Simulation summary

the gas-phase dissociation LuI3 → LuI2 + I; CCSD(T)//ωB97X-D3(BJ) (remark: not checked against measurements); 0 K bond dissociation energy 3.72 eV
reaction SiCl(NH2)(g) + e⁻ → SiCl⁺(g) + NH2⁻(g) + e⁻; B2GP-PLYP-D3(BJ)//ωB97X-D3(BJ) (remark: not checked against measurements); thermodynamic threshold energy at 0 K 11.09 eV